Calculated properties

When melt-quenched amorphous Hf0.4Ta0.35Ba0.25O1.925 is calculated with r2SCAN+rVV10 (remark: a learned potential made the glass), the mean Born charge of Ba is 2.86 e, the mean Born charge of Hf is 4.84 e, the mean Born charge of O is -2.35 e and the mean Born charge of Ta is 5.33 e. We ran r2SCAN+rVV10 on amorphous Zr79Ti21 oxide (remark: a learned potential made the glass) and found that its mean Born charge of O is -2.59 e, its mean Born charge of Ti is 4.87 e and its mean Born charge of Zr is 5.29 e. When melt-quenched amorphous Ga0.38Sn0.33In0.29O1.665 is calculated with r2SCAN+rVV10 (remark: a learned potential made the glass), the mean Born charge of Ga is 3.04 e, the mean Born charge of In is 3.30 e, the mean Born charge of O is -2.06 e and the mean Born charge of Sn is 3.99 e. We ran r2SCAN+rVV10 on melt-quenched amorphous Sn0.42In0.31Ga0.27O1.71 (remark: a learned potential made the glass) and found that its mean Born charge of Ga is 3.03 e, its mean Born charge of In is 3.37 e, its mean Born charge of O is -2.08 e and its mean Born charge of Sn is 4.04 e. When amorphous Ge19Se49S32 is calculated with r2SCAN+rVV10 (remark: a learned potential made the glass), the mean Born charge of Ge is 2.40 e, the mean Born charge of S is -0.90 e and the mean Born charge of Se is -0.37 e. When amorphous Zr47Al29Ta24 oxide is calculated with r2SCAN+rVV10 (remark: a learned potential made the glass), the mean Born charge of Al is 3.07 e, the mean Born charge of O is -2.38 e, the mean Born charge of Ta is 5.84 e and the mean Born charge of Zr is 5.09 e. When amorphous As15Ge7Se78 is calculated with r2SCAN+rVV10 (remark: a learned potential made the glass), the mean Born charge of As is 1.63 e, the mean Born charge of Ge is 2.42 e and the mean Born charge of Se is -0.52 e. When amorphous Hf82Lu18 oxynitride with 50% N is calculated with r2SCAN+rVV10 (remark: a learned potential made the glass), the mean Born charge of Hf is 4.81 e, the mean Born charge of Lu is 3.78 e, the mean Born charge of N is -3.33 e and the mean Born charge of O is -2.72 e. We ran r2SCAN+rVV10 on amorphous Si50Al25P25 oxide (remark: a learned potential made the glass) and found that its mean Born charge of Al is 2.78 e, its mean Born charge of O is -1.58 e, its mean Born charge of P is 3.47 e and its mean Born charge of Si is 3.22 e. When melt-quenched amorphous Al0.52B0.25Si0.23O1.615 is calculated with r2SCAN+rVV10 (remark: a learned potential made the glass), the mean Born charge of Al is 2.72 e, the mean Born charge of B is 2.18 e, the mean Born charge of O is -1.67 e and the mean Born charge of Si is 3.19 e. We ran r2SCAN+rVV10 on melt-quenched amorphous Ta0.64Mg0.36O1.96 (remark: a learned potential made the glass) and found that its mean Born charge of Mg is 2.30 e, its mean Born charge of O is -2.29 e and its mean Born charge of Ta is 5.75 e. When amorphous Ta67Ga19Ba14 oxide is calculated with r2SCAN+rVV10 (remark: a learned potential made the glass), the mean Born charge of Ba is 2.92 e, the mean Born charge of Ga is 3.32 e, the mean Born charge of O is -2.30 e and the mean Born charge of Ta is 5.68 e. We ran r2SCAN+rVV10 on melt-quenched amorphous As26S31Se43 (remark: a learned potential made the glass) and found that its mean Born charge of As is 1.78 e, its mean Born charge of S is -0.84 e and its mean Born charge of Se is -0.49 e. We ran r2SCAN+rVV10 on melt-quenched amorphous Si0.78B0.22O1.89 (remark: a learned potential made the glass) and found that its mean Born charge of B is 2.19 e, its mean Born charge of O is -1.58 e and its mean Born charge of Si is 3.22 e. When amorphous Ta77La12Al11 oxide is calculated with r2SCAN+rVV10 (remark: a learned potential made the glass), the mean Born charge of Al is 3.19 e, the mean Born charge of La is 4.46 e, the mean Born charge of O is -2.37 e and the mean Born charge of Ta is 5.85 e. We ran r2SCAN+rVV10 on amorphous Ge28Si20Te30Se22 (remark: a learned potential made the glass) and found that its mean Born charge of Ge is 1.53 e, its mean Born charge of Se is -1.67 e, its mean Born charge of Si is 1.72 e and its mean Born charge of Te is -1.36 e.